First-principles data

compound; space group; method; result
NaSbTe2; R-3m; HSE06; average volume per atom 31.5 Å³ per atom
Al3 As1 Ga2 P4; Imm2; GFN1-xTB (tight binding); minimum optical phonon frequency ω_min at the Γ point (imaginary modes negative) 65.86 1/cm